{"compound": "CCHC adsorbed on Ir(211) with an O precoverage of 5.5 nm⁻²", "system": "supercell area of 1.09 nm²", "method": "rev-vdW-DF2", "shortest C-Ir distance (adsorbate C, surface Ir) [angstrom]": 1.96, "longest intra-adsorbate C-C bond length [angstrom]": 1.49, "intra-adsorbate C–H bond length [angstrom]": 1.09}
{"compound": "InGaZnO4 in the amorphous state", "system": "nearest metal to an H on metal at an O vacancy holding one H (charge -1; with two electrons trapped on metals)", "method": "LAK on r2SCAN geometries", "remark": "such values missed their lab check, which had only other elements; a learned potential made the glass; most sites may ionize in a larger cell; some sites include a lasting rearrangement of the glass; most sites are probably less stable than at charge +1", "average magnitude of C_Q = e²qQ/h for ¹¹⁵In over 16 sites where the species is In [MHz]": 292, "magnitude of the ¹¹⁵In NQCC C_Q, lowest of 16 In-occupied sites [MHz]": 92, "maximum magnitude of the ¹¹⁵In quadrupolar coupling constant C_Q over 16 In sites [MHz]": 448, "1σ spread in the magnitude of C_Q(¹¹⁵In) across 16 In sites [MHz]": 89, "average absolute quadrupolar coupling constant C_Q of In-115, 7 sites bonded to 4 O and 1 H [MHz]": 273, "average absolute quadrupolar coupling constant C_Q of In-115, 7 sites bonded to 5 O and 1 H [MHz]": 279}
{"compound": "H/AlN(0001), with the reaction site excluded from the H coverage", "system": "reaction GaCl(g) + NH2* → NH(GaHCl)* (insertion in a surface bond) at a surface Al atom, 0.75 ML H coverage, H on an adjacent Al, 1.00 nm² surface cell", "method": "r2SCAN+rVV10", "remark": "the surface rearranged as it relaxed", "transition-state interatomic distance of the Ga–N bond made in the reaction [angstrom]": 2.93, "transition-state interatomic distance of the Ga–H bond made in the reaction [angstrom]": 1.59, "R(N-H) in the transition-state geometry, bond broken [angstrom]": 1.86, "lower-bound estimate of the transition structure's imaginary frequency [cm^-1]": 907}
{"compound": "polar orthorhombic (Pca21) HfO2 with Ce on 6.25% of the cation sites", "system": "(001)-oriented film at +1% biaxial strain, single Hf30Ce2O64 special quasirandom structure, lowest unconstrained polarization-switching path found for 32 formula units", "method": "r2SCAN+rVV10", "volume per cation site at the transition state [Å3]": 34.36, "calculated VBM–CBM gap (at the transition state) [eV]": 2.4}
{"compound": "amorphous mixed oxide of indium, gallium and zinc in the atomic proportions 1:1:4", "system": "O atom (bonded to 2 Ga and 1 Zn; 3.71 Å from the defect) at interstitial H (charge +1; as a hydroxyl; nearest metals Zn at 2.4 Å, Ga at 2.4 Å, Zn at 2.6 Å, In at 2.7 Å and Ga at 3.3 Å)", "method": "HSE06 on r2SCAN geometries", "remark": "such values missed their lab check; a learned potential made the glass; includes a lasting rearrangement of the glass", "NQCC C_Q for ¹⁷O [MHz]": 6.12}
{"compound": "gaseous Al(PH3)", "system": "name: (phosphine)aluminium", "method": "binary-encounter-Bethe (BEB) theory on G0W0 levels//ωB97X-D3(BJ)", "remark": "not checked against measurements", "total electron-impact ionization cross section at 50 eV [Å²]": 10.6, "total electron-impact ionization cross section at 70 eV [Å²]": 9.99, "total electron-impact ionization cross section at 100 eV [Å²]": 8.84, "total electron-impact ionization cross section at 200 eV [Å²]": 6.16, "total electron-impact ionization cross section at 500 eV [Å²]": 3.28, "total electron-impact ionization cross section at 1000 eV [Å²]": 1.91}
{"compound": "α-cristobalite SiO2(101) with a single-silanol density of 4.9 nm⁻²", "system": "band of the bend of OH bonded to Si (mixed with the Si-O stretch of OH bonded to Si; motion of the slab's own bonds; the lower in wavenumber of 2 such; one mode per cell) at the reacting site before the step O-SiMe3* + AlCl3 → O-AlCl2* + SiMe3Cl (earlier: SiMe3(NMe2) binds at O-H and loses NMe2 as HNMe2), 1.6 nm² surface cell", "method": "r2SCAN+rVV10", "remark": "such values missed their lab check in r2SCAN+rVV10", "harmonic frequency [cm^-1]": 885}
{"compound": "amorphous In-Ga oxide (In:Ga = 3:1)", "system": "In atom (with a share of the trapped electrons; neighbours O at 2.15, 2.23 and 2.44 Å; H at 1.99 Å; nearest metal In at 2.95 Å; 1.55 Å from the defect) at an O vacancy with one H 2.6 Å away (charge -1; as H on metal; the missing O was bonded to 3 In; the metals nearest to the vacant site are In at 1.6 Å, In at 2.2 Å, In at 2.5 Å, In at 2.8 Å and Ga at 3.0 Å)", "method": "LAK ΔSCF on r2SCAN geometries", "remark": "not checked against measurements; a learned potential made the glass; it may ionize in a larger cell; metals trap two of the electrons, and in HSE06 such forms are almost never as stable as charge +1; without the cell's charged background, about 0.2 eV higher per unit of positive charge", "In 3d core-level binding energy shift relative to the In average in the defect-free film [eV]": -0.15}
{"compound": "amorphous In-Zn-O with In:Zn = 2:1", "system": "In atom (bonded to 5 O; 3.86 Å from the defect) at an O vacancy (charge +2; the missing O was bonded to 4 In; nearest metals In at 2.4 Å, In at 2.5 Å, In at 2.5 Å, In at 2.7 Å and Zn at 3.5 Å)", "method": "LAK on r2SCAN geometries", "remark": "such values missed their lab check, which had only other elements; a learned potential made the glass", "QCC C_Q for In-115 [MHz]": 398}
{"compound": "Al(CH3CH(CH2)CH3)I2 adsorbed on Al/Cu-terminated η2-CuAl(001) (axes b < c < a)", "method": "r2SCAN+rVV10//rev-vdW-DF2", "remark": "the same calculation in rev-vdW-DF2 missed its lab check on binding energies", "adsorption Gibbs free energy ΔG_ads(T, p) at T = 200 °C and p = 10 Pa, harmonic approximation [eV]": -1.15, "adsorption Gibbs free energy ΔG_ads(T, p) at T = 300 °C and p = 10 Pa, harmonic approximation [eV]": -0.86, "adsorption Gibbs free energy ΔG_ads(T, p) at T = 400 °C and p = 10 Pa, harmonic approximation [eV]": -0.57}
{"compound": "initially bare rutile GeO2(110), after replacing 2.8 O per nm² by S", "system": "1.07 nm² supercell", "method": "RPBE//r2SCAN+rVV10", "remark": "sensitive to the slab's thickness", "E_vac(modified) − E_vac(unmodified), each relative to the potential deep in the slab [eV]": -0.03}
{"compound": "ferroelectric Pca2_1 ZrO2(001) film sandwiched between W(110) electrodes under short-circuit conditions", "system": "8 cation planes thick, bcc W strained to fit the film, abrupt single-domain model, polarization counted from cubic fluorite, with 1 O added for each outermost cation at its top interface, polarized toward the top interface", "method": "r2SCAN+rVV10", "remark": "not checked against measurements", "change in electron barrier height at the top interface relative to the stoichiometric interface [eV]": -0.63}
{"compound": "Ti substituting for Ru at the RuAl(110)/N-terminated TiN(111) coincidence interface", "system": "Γ = 1/1.64 atoms/nm², 13:21 interface supercell, twisted by 11.3°, TiN lattice strained 1.7% and -1.2%", "method": "GGA-PBEsol", "remark": "not checked against measurements; an idealized interface, with no sites tried inside the TiN", "impurity segregation energy at the most favourable site with respect to a substitutional lattice site in bulk RuAl (negative = exothermic) [eV]": -2.72}
{"compound": "Ni(CH2CHCH2)* → Ni(CH2CHCH)* + H* on the Al-terminated NiAl(100) surface", "method": "harmonic transition-state theory on optB88-vdW//rev-vdW-DF2", "remark": "the same calculation in rev-vdW-DF2 missed its lab check on barriers", "log10(k1/s⁻¹), forward step, T = 200 °C": 5.7, "log10(k1/s⁻¹), forward step, T = 300 °C": 7.0, "log10(k1/s⁻¹), forward step, T = 400 °C": 7.9, "log10 of the reverse rate coefficient in s⁻¹ per surface site at 300 °C, for unit coverages of the reacting species": 4.9}
{"compound": "bare 4H-SiC(11-20)", "system": "C atom (bonded to H and 2 C, and to Si of the surface; one of 2 alike) of intact adsorbed aniline, coverage 0.93 per nm²", "method": "r2SCAN on r2SCAN+rVV10 geometries", "ground-state partial charge on C from Bader analysis [e]": -0.63, "atoms-in-molecules (AIM) charge on C with the core vacancy present and its charge counted [e]": -1.34, "increase in the adsorbate's Bader electron population with the core hole (an overestimate of the charge transfer)": 0.41, "initial-state ΔBE(C 1s) range across like atoms (max − min) [eV]": 0.10}
{"compound": "wurtzite gallium(III) nitride", "space_group": "P63mc", "system": "osmium incorporated on the gallium sublattice (Os_Ga), charge +3, spin 1, about C3v symmetry, nucleus: Ga with 4 N at 1.93 to 2.00 Å, 5.18 Å from the atom with the most spin", "method": "PBEsol on HSE06 geometries", "remark": "the isotropic part lacks core polarization", "isotropic hyperfine parameter a(⁶⁹Ga) [MHz]": -1.22, "b(⁶⁹Ga) (axial hf term, A∥ = a + 2b) [MHz]": 0.02}
{"compound": "the reaction RuCl2(CO)3* → RuCl2(CO)2* + CO* on Ru(0001) precovered with 7.9 NH per nm²", "system": "1.02 nm² cell", "method": "harmonic transition-state theory on rev-vdW-DF2", "remark": "this method missed its lab check on clean surfaces' barriers; the barrier may be too high, as the path starts above the reactants' lowest state; the layer rearranges into a higher form than its reference, and a lower one may exist; may be too fast, as any rise to the separated fragments isn't counted", "log10 of the reactive uptake coefficient at 300 °C, excluding site blocking by the layer": 0.0}
{"compound": "initially clean TiN(100) with 16.8 Cl atoms added per nm²", "system": "recoil ejection of TiCl3 from the surface, T = 0 K, supercell area 0.71 nm², one trajectory following a 2.662 eV outward normal recoil of the whole TiCl3 species, with its Ti atom 1.69 Å deeper than the topmost atom and 3 Ti–Cl bonds to the surface", "method": "r2SCAN molecular dynamics", "remark": "may be off, as the trajectory didn't conserve energy well", "magnetic moment enclosed by the atom-centred spheres of the TiCl3 at a simulation time of 30.45 fs [μ_B]": 0.00, "magnetic moment enclosed by the atom-centred spheres of the TiCl3 at a simulation time of 66.94 fs [μ_B]": 0.00, "magnetic moment enclosed by the atom-centred spheres of the TiCl3 at a simulation time of 131.5 fs [μ_B]": 0.55, "magnetic moment enclosed by the atom-centred spheres of the TiCl3 at a simulation time of 235.36 fs [μ_B]": 0.77, "magnetic moment enclosed by the atom-centred spheres of the TiCl3 at a simulation time of 330.79 fs [μ_B]": 0.76}
{"compound": "the reaction Pt(Cp)* + O* → Pt(cyclo[CCHCHCHCH])* + OH* on Pt(111)", "method": "harmonic transition-state theory on optB88-vdW//rev-vdW-DF2", "remark": "the same calculation in rev-vdW-DF2 missed its lab check on barriers", "log10 of the site-normalized forward rate constant in s⁻¹ at unit coverages, 200 °C": 0.7, "log10 of the site-normalized forward rate constant in s⁻¹ at unit coverages, 300 °C": 2.6, "log10 of the site-normalized forward rate constant in s⁻¹ at unit coverages, 400 °C": 4.0}
{"compound": "amorphous mixed oxide of indium, gallium and zinc in the atomic proportions 2:3:1", "system": "Zn atom (neighbours O at 1.92, 1.95, 2.15 and 2.44 Å; H at 1.65 Å; nearest metal In at 3.03 Å; 1.65 Å from the defect) at interstitial H (charge -1; as H on metal; nearest metals Zn at 1.6 Å, Ga at 1.7 Å, Ga at 3.2 Å, Ga at 3.5 Å and Zn at 3.6 Å)", "method": "r²SCAN", "remark": "such values missed their lab check; a learned potential made the glass; usually not the lowest form at this charge; the sign means little, as η is near 1", "⁶⁷Zn quadrupolar coupling constant C_Q [MHz]": 26.5, "η (EFG)": 0.94}
{"compound": "one fluorine atom on free-standing monolayer hexagonal BN with a 21.8° tilt boundary made of pentagons and heptagons, with N–N bonds", "system": "where it lands from above, the relaxed defect's two sides differing and one being called the upper", "method": "HSE06-D3(BJ) on r2SCAN+rVV10 geometries", "remark": "the gap may be that of the cell's other boundary", "calculated electronic bandgap at the Gamma point (periodic sheet, 96 atoms) [eV]": 1.65}
{"compound": "reaction Ni(tmeda)Cl2* → NiCl2* + tmeda* on Ni/Si-terminated NiSi(111) precovered with 2.6 H per nm²", "system": "1.54 nm² cell, tmeda: tetramethylethylenediamine", "method": "harmonic transition-state theory on RPBE//rev-vdW-DF2", "remark": "the path may rise further; any barrier to entering the layer is left out; only an estimate, as no saddle converged; may be too fast, as any rise to the separated fragments isn't counted; may be bound too weakly, as this method favours another spin", "log10 of the reactive uptake coefficient at 300 °C, excluding site blocking by the layer": -6.3}
{"compound": "second intermediate in the aqueous cleavage of the Si-H bond of Si(SiH3)2(OH)-H (a cluster model of silicon) by OH⁻ with N(CH3)4⁺", "system": "3 further explicit waters, etchant at 1 mol/L, its parts already together, associative path; at this point: with the bond broken and a new group on the center", "method": "B3LYP-D4/C-PCM", "distance between the central Si and the leaving H [angstrom]": 3.410}
{"compound": "N2H4* → 2 NH2* on acac-precovered Rh(211) (1.7 acac/nm²)", "system": "1.78 nm² cell, acac: acetylacetonate", "method": "r2SCAN+rVV10//rev-vdW-DF2", "remark": "the same calculation in rev-vdW-DF2 missed its lab check on clean surfaces' barriers; the slab's lower magnetic state isn't used", "energy barrier for the surface reaction from the adsorbed initial state [eV]": 0.59, "reverse activation energy relative to the separately adsorbed products [eV]": 2.60}
{"compound": "HfSiO4", "space_group": "I41/amd", "system": "Si on Hf's site next to a vacancy of Hf, charge -1, spin 1/2, about C1 symmetry, nucleus: Hf with 8 O at 2.10 to 2.26 Å, 4.55 Å from the atom with the most spin", "method": "HSE", "∫(ρ↑ − ρ↓) dV over the atom's Voronoi cell [electrons]": -0.001}
{"compound": "Si0.5Ge0.5(100), with OH on each dimer's Si and H on its Ge, on alternate sides of the row", "system": "band of the Si-O stretch of OH bonded to Si (mixed with the bend of OH bonded to Si; motion of the slab's own bonds; one mode per cell) at the reacting site after the step O-H* + Hf(NMe2)4 → O-Hf(NMe2)3* + HNMe2, 1.2 nm² cell", "method": "r2SCAN+rVV10", "remark": "one random arrangement of the alloy; the product may have lower forms", "d_avg of the bonds involved in the stretching mode [angstrom]": 1.662, "k∥ (Cartesian, interatomic, along the bond) [eV/Å²]": 23.9, "contribution of the assigned motion to the band [%]": 62}
{"compound": "adsorbate-free W(110)", "system": "N atom (bonded to 3 H, and to W of the surface) of intact adsorbed NH3, at a coverage of 0.88/nm²", "method": "r2SCAN ΔSCF on r2SCAN+rVV10 geometries", "remark": "not checked against measurements", "XPS chemical shift of N 1s vs. N bonded to 3 H in NH3(g) (adsorbate-free surface work function added) [eV]": -0.42, "N 1s binding-energy shift excluding final-state relaxation, with the pre-adsorption surface work function added (reference: N bonded to 3 H in gas-phase NH3) [eV]": 3.08, "final-state (FS) term of the N 1s CLS (ref. N bound to 3 H in NH3 gas, adsorbate-free surface WF added) [eV]": -3.50}
{"compound": "amorphous mixed oxide of indium, gallium and zinc in the atomic proportions 1:4:1", "system": "Zn atom (bonded to 5 O at 1.94 to 2.23 Å), defect-free, melt-quenched sample 6", "method": "r²SCAN", "remark": "such values missed their lab check; a learned potential made the glass", "⁶⁷Zn quadrupolar coupling constant C_Q [MHz]": 13.0, "η (EFG)": 0.54}
{"compound": "bare β-Ga2O3(010)", "system": "surface Ga atom (bonded to 3 O, and to Cl of the adsorbate; 0.2 Å below the adsorbate-free surface's top heavy atom; one of 2 alike) beside reacted BCl3 (split into BCl2 (on Ga and O) and Cl (on Ga)), coverage 0.73 per nm²", "method": "r2SCAN on r2SCAN+rVV10 geometries", "remark": "the surface is metastable, as it has a lower form; other products may be lower", "ground-state partial charge on Ga from Bader analysis [e]": 1.83, "atoms-in-molecules (AIM) charge on Ga with the core vacancy present and its charge counted [e]": 2.19, "initial-state ΔBE(Ga 2p3/2) range across like atoms (max − min) [eV]": 0.06}
{"compound": "bilayer with PtSe2 below and PtSSe above, AbC AcB stacking, PtSSe layered S-Pt-Se from the bottom", "system": "stacking sequence read from the bottom up, capital letters denote anions, lattice-matched by strain", "method": "optB86b-vdW", "remark": "not checked against measurements", "electrostatic potential of the top vacuum region relative to the bottom one [mV]": 542.3, "interlayer shear mode (SM) frequency for rigid layers [cm^-1]": 17.8, "LB mode frequency (rigid-layer approximation) [cm^-1]": 28.4}
{"compound": "AsGaIn≡As• centre near the interface of Al2O3 on As-terminated In0.5Ga0.5As(001)", "system": "1.3 Å into the In0.5Ga0.5As from interface 1, the upper As-terminated (001) face of In0.5Ga0.5As against Al2O3, total charge 0, reaction: among the atoms of As• + HCl, a step that breaks Al-O and Cl-H and forms As-H, Al-Cl, O-Al, O-Al, Al-O and Al-Cl", "method": "LC-ωPBE", "remark": "one path at one site in one model; a more direct path may be much lower; may include a change elsewhere in the stack; not checked against measurements", "forward reaction barrier [eV]": 0.14, "reverse reaction barrier [eV]": 2.54}
{"compound": "layered hexagonal (held flat) ZnO with Na on 25% of the cation sites and Al on 25% of the cation sites", "system": "stress-free, one quasi-random Zn24Na12Al12O48 cell", "method": "r2SCAN+rVV10", "mean Bader net atomic charge on zinc [e]": 1.30, "mean Bader net atomic charge on sodium [e]": 0.85, "mean Bader net atomic charge on aluminum [e]": 2.57, "mean Bader net atomic charge on oxygen [e]": -1.50}